Calculated properties

Task: estimate the HSE06 result for rhombohedral RbSnP in R3m, No. 160.
Answer: computed minimum direct energy gap 1.437 eV and hole effective mass (harmonic mean over directions) 0.339 m0

Task: estimate the MACE-MPA-0 (machine-learned potential) result for orthorhombic CoNiCu in Imm2, No. 44.
Answer: average volume per atom 11.3 Å3/atom

Task: estimate the HSE06 result for cubic MgCa₃O₄ in P4̄3m, No. 215.
Answer: average volume per atom 16.1 Å3/atom

Q: What does r2SCAN+SOC give for Ga7P3As3Sb in R3m (remark: doubtful: it includes the strain energy of another functional's geometry)?
A: The heat of formation is -0.42 eV atom⁻¹.

Task: estimate the r2SCAN+D3(BJ) result for monoclinic Hf₂GeS₄Se₂ in Cm, No. 8 (-1.5% uniaxial deformation along [010]) (remark: without LO-TO splitting).
Answer: highest Γ-point phonon frequency 363 cm⁻¹

Task: estimate the r2SCAN result for hexagonal Rh₃Sn in P6₃/mmc, No. 194.
Answer: DOS within ~0.2 eV of EF 0.795 states/eV per atom

Q: What does PET-OMat-S (machine-learned potential) give for tetragonal CaMg₂Ag₂ in I4/mmm, No. 139 (+1% biaxial strain parallel to (100)) (remark: without LO-TO splitting)?
A: The highest Γ-point phonon frequency is 262 cm⁻¹.

Q: What does HSE06 give for cubic Rb₂NaRhF₆ in Fm3̄m, No. 225?
A: The computed minimum direct energy gap is 4.522 eV.

Task: estimate the WC result for rhombohedral CsTlBa₂Br₆ in R3, No. 146.
Answer: me* 1.12 m0

Task: estimate the PBEsol result for orthorhombic YInO₃ in Pnma, No. 62 (+3% biaxial strain parallel to (001)).
Answer: lowest Γ-point phonon frequency excluding acoustic modes (imaginary reported as negative) 68.65 cm⁻¹

Task: estimate the r2SCAN result for stannite Cu₂ZnGeS₄ in I4̄2m, No. 121.
Answer: average volume per atom 18.5 Å3/atom

Task: estimate the r2SCAN+D3(BJ)-ATM result for monoclinic Mg₂Sc₂MoWO₈ in C2/m, No. 12 (at 15 GPa) (remark: not the ground state).
Answer: max. atomic spin moment ms 1.390 μ_B